Computed values

| crystal | case | theory | d(H–N) at the defect [Å] |
|---|---|---|---|
| GaN | complex of a Fe substitutional on Ga and interstitial H, +1 charge state, C_3v configuration | HSE06 at r2SCAN's lattice | 1.012 |